Mn$_{2}$Cr$_{3}$O$_{10}$ (space group P4$_{2}$/mnm) by r²SCAN+U -> computed E$_{gap}$ 0.00 eV
Al$_{3}$P$_{3}$N$_{8}$ (space group P4$_{3}$32) by DD-r²SCANH -> computed E$_{gap}$ 4.97 eV
Mn$_{2}$Co (space group I4/mmm) by r2SCAN -> computed E$_{gap}$ 0.00 eV
TlFeTe2 (space group P21/c) by HSE06 -> computed E$_{gap}$ 1.21 eV; vs experiment: TlFeTe2 (phase not stated): band gap = 0.42 eV (electrical conductivity vs temperature)